With r2SCAN+D4, we obtain for a neutral Cd-site vacancy (VCd) (site 2 of 3) in Hg2Cd3Te5 [Cm, no. 8] (30-atom cell) a computed largest gap near E_F of 0.638 eV and a computed E_LUMO − E_HOMO of 0.000 eV.

Experiment gives undoped AlF3 (R-3c) a band gap of 11.0 eV (approximate value). Calculations on O substituting for F in α-AlF3 [R-3c] (1 in 24) with GW (G₀W₀@r2SCAN) (remark: doubtful) yield a computed largest gap near E_F of 6.503 eV.

Calculations on TiInTlF6 [Cm, no. 8] with HSE yield a computed largest gap near E_F of 4.107 eV and a computed E_LUMO − E_HOMO of 4.107 eV.

As measured, undoped CuAlSe2 (chalcopyrite, I-42d) has a band gap of 2.65 eV (110 K, direct). With HSE, we obtain for Ru substituting for Cu in chalcopyrite CuAlSe2 [I-42d] (1 in 8) a computed largest gap near E_F of 1.858 eV, a computed E_LUMO − E_HOMO of 1.858 eV, a total spin magnetic moment of the cell of 3 Bohr magnetons and a maximum site-projected spin moment of 2.162 Bohr magnetons.

With HSE, we obtain for Si substituting for Sb (site 3 of 3) in ScGeSb3Te7 [P3m1] (1 in 9) a computed largest gap near E_F of 0.288 eV and a computed E_LUMO − E_HOMO of 0.000 eV.

Calculations on Cd2SeTe [I-42d] with r²SCAN yield a computed largest gap near E_F of 1.022 eV and a computed E_LUMO − E_HOMO of 1.022 eV.

As measured, Mg0.5Zn0.5O (alloy) has a band gap of 4.5 eV (film, metastable solid solution). Calculations on a substitutional Ag impurity at the Mg site (AgMg) (site 2 of 3) in ZnMgO2 [P3m1, no. 156] (1 in 9) with HSE (remark: doubtful) yield a computed largest gap near E_F of 1.721 eV.

Calculations on Al5GaAs3Sb3 [Pmm2, no. 25] with HSE yield a computed largest gap near E_F of 1.351 eV and a computed E_LUMO − E_HOMO of 1.351 eV.

Calculations on In substituting for Ge in YZnGeN3 [Cc] (1 in 6) with HSEsol yield a computed largest gap near E_F of 2.205 eV, a computed E_LUMO − E_HOMO of 0.865 eV, a total spin magnetic moment of the cell of 1 Bohr magnetons and a maximum site-projected spin moment of 0.364 Bohr magnetons.

Calculations on a neutral S-site vacancy (VS) (site 3 of 8) in Zn7HgS8 [Cm, no. 8] (32-atom cell) with r2SCAN+D4+SOC yield a computed largest gap near E_F of 1.938 eV and a computed E_LUMO − E_HOMO of 1.938 eV.

With r2SCANh, we obtain for bismuth oxyselenide [I4/mmm, no. 139] a computed largest gap near E_F of 1.311 eV and a computed E_LUMO − E_HOMO of 1.311 eV.

Calculations on a substitutional Cs impurity at the Rb site (CsRb) in Pb2KRbAs2 [P3m1, no. 156] (1 in 4) with HSE yield a computed largest gap near E_F of 0.659 eV and a computed E_LUMO − E_HOMO of 0.659 eV.

As measured, undoped CdSe (α, P63mc) has a band gap of 1.74 eV (298 K). With evGW0@r2SCAN, we obtain for a substitutional S impurity at the Se site (SSe) (site 1 of 2) in cadmium(II) selenide [Pmmn, no. 59] (1 in 12) a computed largest gap near E_F of 1.486 eV and a computed E_LUMO − E_HOMO of 1.486 eV.

With SCAN+rVV10, we obtain for Fr2MgH4 [I4/mmm] a computed largest gap near E_F of 3.171 eV and a computed E_LUMO − E_HOMO of 3.171 eV.

Calculations on a substitutional C impurity at the S site (CS) in CdI2-type silicon(IV) sulfide [P-3m1, no. 164] (1 in 48) with HSE06+D3(BJ) yield a computed largest gap near E_F of 1.683 eV and a computed E_LUMO − E_HOMO of 1.683 eV.

Calculations on Cd3Se2Te [Fdd2, no. 43] with HSE yield a computed largest gap near E_F of 1.405 eV and a computed E_LUMO − E_HOMO of 1.405 eV.